Calculated properties

spin-polarised G0W0@HSE06 predicts that vanadium monosulfide (No. 194) has a separation between the conduction band edge and the lowest unoccupied d level in G₀W₀ starting from HSE06 of 0.00 eV.

spin-polarised G0W0@HSE06 predicts that NbV2O6 (P1) has a separation between the conduction band edge and the lowest unoccupied d level in G₀W₀ starting from HSE06 of 0.00 eV.